DFT results

When Mg1 S2 Se4 Zn5 (Cm) (under uniaxial strain of -1% in the [001] direction) is calculated with r²SCAN (remark: without LO-TO splitting), the highest-frequency Γ mode without LO–TO splitting is 352 1/cm.

When Al1 Hf2 Na1 O6 (R3) is calculated with r²SCAN (remark: doubtful), the harmonic average of the effective mass of holes over crystal directions is 3.282 m_e.

When Br1 Ca1 O1 (C2/m) is calculated with rVV10, the harmonic average of the effective mass of holes over crystal directions is 1.083 m_e.

When CuAuCdGeS3Te (P1) (at 4 GPa) is calculated with AM05, the computed direct gap E_g,dir is 0.374 eV.

We ran PBEsol on beta-MoB (ε_biax = -0.8% in the (001) plane) and found that its density of electronic states g(E) within roughly 0.2 eV on either side of the Fermi level is 0.431 states/eV per atom, its Fermi-surface average of v_F is 6.027 10⁵ m/s, its energy difference ΔE with respect to the unstrained lattice is 2.558 meV atom⁻¹ and its avg. in-plane stress (+ = tension) is -5.130 GPa.

When As1 S1 Sb1 Se2 (C2/m) is calculated with SCAN+rVV10, the formation energy per atom is -0.19 eV per atom.

When Co3 Mn1 (R3̄m) is calculated with r²SCAN, the calculated density is 8.209 g cm⁻³, the avg. NN distance r_NN is 2.490 Å, the cell parameter a is 2.590 Å, the cell length c is 24.20 Å and the average distance from the Mn site to its 12 nearest neighbors is 2.572 Å.

We ran LDA on Cr1 Mo4 (I4/m) and found that its density of electronic states g(E) within roughly 0.2 eV on either side of the Fermi level is 0.715 states/eV per atom.

We ran PBEsol on Cd3 Mg2 Se6 Zn1 (C222) and found that its cell volume per atom is 26.4 Å^3/atom.

When Sr2FeWO6 (Fm-3m) is calculated with r²SCAN, the minimum optical phonon frequency ω_min at the Γ point (imaginary modes negative) is -102.3 1/cm.

We ran PBEsol on HfVGe (P4/nmm) and found that its density of electronic states g(E) within roughly 0.4 eV on either side of the Fermi level is 0.452 states/eV per atom.

We ran rVV10 on Au1 Cl1 Se1 (P1̄) and found that its cell volume per atom is 27.2 Å^3/atom.

We ran r²SCAN on FrBr2 (C2/m) and found that its harmonic average of the effective mass of holes over crystal directions is 1.018 m_e.

We ran PBEsol+D3(BJ) on Ba2BeN2 (I4/mmm) (+1.5% uniaxial strain along [100], other dimensions held) and found that its minimum optical phonon frequency ω_min at the Γ point (imaginary modes negative) is 59.77 1/cm.

When NiSi2 (Fm-3m) (+2% uniaxial strain along [110]) is calculated with vdW-DF2, the density of electronic states g(E) within roughly 0.2 eV on either side of the Fermi level is 0.332 states/eV per atom, the Fermi-surface average of v_F is 7.226 10⁵ m/s, the energy difference ΔE with respect to the unstrained lattice is 1.733 meV atom⁻¹ and the applied uniaxial stress (σ > 0 for tension) is 2.018 GPa.

When Al4 Pb1 (I4/m) is calculated with r²SCAN, the cell parameter a is 6.790 Å, the cell length c is 4.249 Å, the calculated density is 5.342 g cm⁻³ and the avg. NN distance r_NN is 2.843 Å.

We ran HSE06 on SrCaRu2P2 (Imma) and found that its formation energy per atom is -0.97 eV per atom.

When ZnB2O4 (C2/c) is calculated with LDA, the computed bandgap energy is 4.38 eV.

When Al1 Lu1 O3 (R3̄c) is calculated with PBEsol, the cell volume per atom is 9.9 Å^3/atom.

When Ag1 Au1 K6 O2 (P6̄m2) is calculated with HSE06 (remark: without LO-TO splitting), the highest-frequency Γ mode without LO–TO splitting is 390 1/cm.

When Ag4 Cu1 Rh1 (Pmmm) is calculated with HSE06, the minimum optical phonon frequency ω_min at the Γ point (imaginary modes negative) is 47.20 1/cm.

We ran PBEsol on CdBiSbTe (R3m) (on the lattice of CdInSbTe) (remark: doubtful: the gap is so narrow that the bands may be crossed or inverted) and found that its computed bandgap energy is 0.14 eV.

We ran HSE06 on SrSe3 (Pc) (remark: doubtful) and found that its electron effective mass is 0.42 m_e.

When In2 Lu1 Zr3 (P3̄m1) is calculated with PET-OMat-S (machine-learned potential), the C44 is 38.37 GPa, the Poisson's ratio (Voigt–Reuss–Hill average) is 0.286, the longitudinal sound speed in the polycrystalline material is 4.185 km s⁻¹, the polycrystalline transverse sound velocity is 2.291 km s⁻¹ and the Debye temperature Θ_D from the average sound velocity is 266.2 K.

When Fe6Pt4NiPd (I4/mmm) is calculated with PBEsol, the cell volume per atom is 13.0 Å^3/atom.

We ran HSE12s on Pt1 S3 Sn2 Te3 (P3m1) and found that its density of electronic states g(E) within roughly 0.2 eV on either side of the Fermi level is 0.143 states/eV per atom.

We ran PBEsol on Co1 Pd1 Si2 (Pmc2₁) (remark: without LO-TO splitting) and found that its highest-frequency Γ mode without LO–TO splitting is 426 1/cm.

When Cd5 Hg1 Te6 (P31m) is calculated with r²SCAN, the cell volume per atom is 35.3 Å^3/atom.

We ran HSE06 on ordered In₀.₅Ga₀.₂₅Al₀.₂₅P (P3m1) and found that its cell parameter a is 4.009 Å, its cell length c is 13.23 Å, its calculated density is 4.061 g cm⁻³, its avg. NN distance r_NN is 2.430 Å, its shortest Ga nearest-neighbour distance is 2.385 Å and its maximum first-shell bond length around gallium is 2.433 Å.

When Pd1 Rh1 Ti4 (P4/mmm) (ε_biax = -1% in the (001) plane) is calculated with r²SCAN, the cell parameter a is 3.033 Å, the cell length c is 10.10 Å, the calculated density is 7.165 g cm⁻³, the avg. NN distance r_NN is 2.703 Å, the shortest Pd nearest-neighbour distance is 2.731 Å and the maximum first-shell bond length around palladium is 3.449 Å.

We ran LDA on beta-Sn (ε_biax = +0.8% in the (100) plane) and found that its density of electronic states g(E) within roughly 0.2 eV on either side of the Fermi level is 0.444 states/eV per atom, its Fermi-surface average of v_F is 13.06 10⁵ m/s, its energy difference ΔE with respect to the unstrained lattice is 0.714 meV atom⁻¹ and its avg. in-plane stress (+ = tension) is 0.627 GPa.

We ran r²SCAN on O3 Sr1 Ti1 (P2₁/m) (under uniaxial strain of +3% in the [001] direction) and found that its computed bandgap energy is 4.40 eV. As measured, unstrained O3 Sr1 Ti1 (cubic perovskite, Pm-3m) has a band gap of 3.2 eV.